Calculated properties

compound; space group; system; functional; remark; surface energy γ [J/m^2]
Bi2InS4Cl; C2/m; (010) slab, slab thickness = 9.7 Å; LDA; doubtful: it includes the strain energy of another functional's geometry; 0.71
Zr3Ta2C5; C2/m; (100) surface, 9.3 Å film; AM05; doubtful: it includes the strain energy of another functional's geometry; 4.39
Mg2AuGaSe4; I-42m; (100) slab, slab thickness = 11.9 Å; r²SCAN; -; 0.54
HfGe2; P6222; (0001) surface, 7.0 Å film; HSEsol; doubtful: it includes the strain energy of another functional's geometry; 1.88
RhCo4Ga5; P4/mmm; (110) slab, slab thickness = 4.1 Å; HISS; doubtful: it includes the strain energy of another functional's geometry; 0.95
SrGaAlSe4; P4/nbm; (100) slab, slab thickness = 3.8 Å; PET-OMat-S (machine-learned potential); -; 0.20
TaWMo; Fmm2; (100) surface, 6.4 Å film; r²SCAN; -; 3.76
Mn2Fe2Co; R3m; (11-20) slab, slab thickness = 4.8 Å; GGA-PBEsol; doubtful; 3.11
Ni5Al; P-62m; (10-10) slab, slab thickness = 14.9 Å; HSE; doubtful: it includes the strain energy of another functional's geometry; 1.65
BaGeOsO6; P312; (11-20) slab, slab thickness = 7.7 Å; vdW-DF; doubtful: it includes the strain energy of another functional's geometry; 0.55
ZrNbSb; Pnma; (100) slab, slab thickness = 7.3 Å; r²SCAN; -; 2.17
BaIr2Sn2; I4/mmm; (100) surface, 8.9 Å film; BEEF-vdW; doubtful: it includes the strain energy of another functional's geometry; 0.80
CsSrCl3; P4/mbm; (100) surface, 15.5 Å film; PET-OMAD-S (machine-learned potential); -; 0.22
LaYO4; Cm; (010) surface, 5.9 Å film; HSE; -; 1.11
CaSn2Te3; P-3m1; (11-20) slab, slab thickness = 8.9 Å; LDA; doubtful: it includes the strain energy of another functional's geometry; 0.45
SnGeTe2; Cm; (010) surface, 10.7 Å film; r²SCAN; -; 0.30
Ru2BiO6; P-31m; (11-20) slab, slab thickness = 5.2 Å; MACE-MPA-0 (machine-learned potential); -; 0.70
ordered Ta0.2Nb0.8Mn; P4/mmm; (101) slab, slab thickness = 5.9 Å; r²SCAN; -; 3.43
ZrNiGe; P63mc; (10-10) slab, slab thickness = 10.6 Å; GGA-PBEsol; -; 2.43
Ga2AlSb3; Cmc21; (100) slab, slab thickness = 13.0 Å; GGA-PBEsol; -; 0.48
Mg5IrPd4; P4/mmm; (101) slab, slab thickness = 9.3 Å; HSE; doubtful: it includes the strain energy of another functional's geometry; 1.69
Rb2HOCl; P21/m; (010) slab, slab thickness = 4.4 Å; HSE; -; 0.21
Mg2CdZn2S5; I-4m2; (100) slab, slab thickness = 3.9 Å; r²SCAN; -; 0.48
B2 BeCu; -; (110) slab, slab thickness = 3.8 Å; TM; -; 2.25
Fe7Ni2; P-3m1; (0001) surface, 14.6 Å film; r²SCAN; -; 2.95
Fe4Pd4Ni; I4/mmm; (110) slab, slab thickness = 11.4 Å; PET-OMat-S (machine-learned potential); -; 1.99
Pd5Ag4; I4/mmm; (100) surface, 12.6 Å film; EAM (force field); -; 1.47
CaNiSi2; P63/mmc; (11-20) surface, 5.8 Å film; r2SCAN+rVV10; -; 1.36
Zr5Ni2; C2/c; (100) slab, slab thickness = 7.6 Å; SevenNet-0 (machine-learned potential); -; 1.84
Sc2Ge; P4/nmm; (001) slab, slab thickness = 22.3 Å; vdW-DF3-opt2; doubtful: it includes the strain energy of another functional's geometry; 1.10
PdNi; P3m1; (11-20) slab, slab thickness = 4.0 Å; HSE; doubtful: it includes the strain energy of another functional's geometry; 1.50
ZrAu2Ga; Fm-3m; (110) slab, slab thickness = 7.0 Å; HSE; doubtful: it includes the strain energy of another functional's geometry; 1.26